First-principles data

a free-standing (011) film of 8 cation layers cut from polar orthorhombic (Pca21) ZrO2, polar axis c, with 1 × (NH2⁻ added on the positive face and H⁺ added on the negative face) per 38 Å² cell; r2SCAN+rVV10 (remark: not checked against measurements; the bare film is only metastable); energy change from the bare film (per pair of charges put on the faces, taking up NH3, negative if favorable): -2.152 eV